First-principles data

Within HSE06, GdKTe2 (R-3m, No. 166) (uniaxial strain ∥ [1-100]: +1.5%, transverse dimensions constant) is found to have a net magnetic moment μ of 1.75 Bohr magnetons per atom.
NiAg2GeSe4 (I-4, No. 82) (antiferromagnetic order between adjacent (110) planes) was studied in LDA (remark: doubtful), where its net magnetic moment μ equals 0.00 Bohr magnetons per atom.
Within PBEsol+SOC, PuIn (P4/mmm) is found to have a net magnetic moment μ of 2.61 Bohr magnetons per atom.
KFeSe2 (C2/c) was studied in r²SCAN, where its net magnetic moment μ equals 0.00 Bohr magnetons per atom.
Within HSE12s, CrVW3N5 (R3m, No. 160) (remark: not the ground state) is found to have a net magnetic moment μ of 0.47 Bohr magnetons per atom.
Within HSE06, VTiS3Se (Pm, No. 6) is found to have a net magnetic moment μ of 0.20 Bohr magnetons per atom.
Within vdW-DF2, RhCo2W (I4/mmm, No. 139) (P = 5 GPa) is found to have a net magnetic moment μ of 0.00 Bohr magnetons per atom.
Cu4MnTe3Se (Cm) was studied in SOGGA11, where its net magnetic moment μ equals 0.34 Bohr magnetons per atom.
Within r²SCAN, NiMnKF6 (Imma, No. 74) is found to have a net magnetic moment μ of 0.22 Bohr magnetons per atom.
Within HSE06, perovskite RuYO3 is found to have a net magnetic moment μ of 0.20 Bohr magnetons per atom.
Within vdW-DF2, Al2Fe3Mn (Cmmm, No. 65) (P = 2 GPa) is found to have a net magnetic moment μ of 0.24 Bohr magnetons per atom.
Zn4Pt5Co (P4/mmm, No. 123) was studied in rVV10, where its net magnetic moment μ equals 0.24 Bohr magnetons per atom.
Co2Cu2Ni3 (C2/m, No. 12) was studied in MS1, where its net magnetic moment μ equals 0.81 Bohr magnetons per atom.
AlCo4Mn3 (Cmmm, No. 65) (+2.25% isotropic strain within the (001) plane) was studied in r²SCAN, where its net magnetic moment μ equals 1.53 Bohr magnetons per atom.
Cs2RuI6 (Fm-3m) was studied in SCAN+rVV10, where its net magnetic moment μ equals 0.22 Bohr magnetons per atom.
Ni5Pd2Co5 (C2/m, No. 12) (-2% isotropic strain within the (010) plane) was studied in r²SCAN, where its net magnetic moment μ equals 1.14 Bohr magnetons per atom.
Rb2CoF4 (I4/mmm) (spins alternating (110) planes) was studied in PBEsol, where its net magnetic moment μ equals 0.00 Bohr magnetons per atom.
Within PBEsol, VBiCl6 (R-3, No. 148) (+1% strain applied along the [0001] axis) is found to have a net magnetic moment μ of 0.25 Bohr magnetons per atom.
Ga4Rh2Mn (P4/mmm, No. 123) was studied in BEEF-vdW, where its net magnetic moment μ equals 0.00 Bohr magnetons per atom.
SnMnSr (P4/nmm, No. 129) (P = 1 GPa) was studied in HSE06, where its net magnetic moment μ equals 0.00 Bohr magnetons per atom.
Within PBEsol+SOC, Co4Ni4N (I4/mmm) is found to have a net magnetic moment μ of 0.81 Bohr magnetons per atom.
CoCuP2O7 (C2, No. 5) (P = 8 GPa) was studied in TM, where its net magnetic moment μ equals 0.36 Bohr magnetons per atom.
Within PBEsol, Sn2Mn3O2 (R-3m, No. 166) is found to have a net magnetic moment μ of 0.71 Bohr magnetons per atom.
C10H24N2NiO6 (C2) (at 3 GPa) was studied in HSE06, where its net magnetic moment μ equals 0.05 Bohr magnetons per atom.